Calculations on the reaction Si-H* + SiCl4 → Si-Cl* + SiHCl3 on 2×1-reconstructed Si(100) with both atoms of each dimer terminated by one H apiece (A = 1.18 nm² per cell) with ωB97M-V//r2SCAN+rVV10 (remark: not checked against measurements) yield a reaction energy (from the separated reactants to the adsorbed products) of -0.44 eV, a reaction energy (from the separated reactants to the separated products) of -0.08 eV and a desorption energy of the gaseous product of 0.36 eV.

With rev-vdW-DF2, we obtain for the elementary step Mo(NH2)F* + H* → Mo(NH2)* + HF* on β-Mo2N(001) with mixed Mo/N termination (remark: this method puts whole depositions too far uphill) a reaction energy (each species adsorbed separately) of 2.21 eV.

Calculations on O abstraction from adsorbed cyclo[CH(O)CHCHCHCH] by the W(110) surface to form Cp(ads) and O(ads) with r2SCAN+rVV10//rev-vdW-DF2 (remark: not checked against measurements) yield a reaction energy (each species adsorbed separately) of -1.64 eV.

With r2SCAN+rVV10, we obtain for the reaction Si(nPr)(OMe)3 → C6H15O3Si* + H* (by C-H scission; Si(nPr)(OMe)3 = trimethoxy(propyl)silane) on bare ruthenium(0001) (A = 1.01 nm² per cell) (remark: not checked against measurements) a reaction energy (from the separated reactants to the adsorbed products, with the surface annealed) of -2.33 eV.

Calculations on the reaction RhO(MeCp)* → Rh(MeCp)* + O* on Rh(211) with RPBE//rev-vdW-DF2 (remark: this method puts whole depositions too far uphill) yield a reaction energy (each species adsorbed separately) of -0.63 eV.

With r2SCAN+rVV10, we obtain for the reaction [I]* + HfCp(NMe2)3 → NMe2* + [I]Hf(C5H5)(NMe2)2 (HfCp(NMe2)3 = (cyclopentadienyl)tris(dimethylamido)hafnium) at a full inhibitor layer of iodoethane (bound by EtI → C2H5* + I*; 1.7 per nm²), less one molecule per cell, on amorphous HfO2 with 6.7 OH/nm² (A = 1.19 nm² per cell) (remark: not checked against measurements; one patch of a glass that a learned potential made; other bonds change too) a reaction energy (from the separated reactants to the separated products) of -0.64 eV.

With rev-vdW-DF2//r2SCAN+rVV10, we obtain for the reaction O-H* + SiMe3(NMe2) → O-SiMe3* + HNMe2 (SiMe3(NMe2) = (dimethylamino)trimethylsilane) on α-cristobalite SiO2(101) with 4.9 single silanols per nm² (1.63 nm² cell) (remark: not checked against measurements) a reaction energy (from the separated reactants to the adsorbed products) of -1.07 eV, a reaction energy (from the separated reactants to the separated products) of -0.83 eV and a desorption energy of the gaseous product of 0.23 eV.

Calculations on the reaction MoO2* → MoO* + O* on Mo(110) with r2SCAN+rVV10//rev-vdW-DF2 (remark: this method puts whole depositions too far uphill) yield a reaction energy (each species adsorbed separately) of -0.01 eV.